Computed values

trigonal PtLaSbO6 (P312), (10-10) biaxial strain, ε = -0.8% / HSE06 hybrid DFT / lattice constant c 5.159 Å / density 7.415 g/cm³ / mean distance to the nearest neighbour 2.040 Å / shortest distance from Pt to its first shell of neighbours 2.003 Å / longest distance from Pt to its first shell of neighbours 2.007 Å / strain normal to the (10-10) plane 0.762 %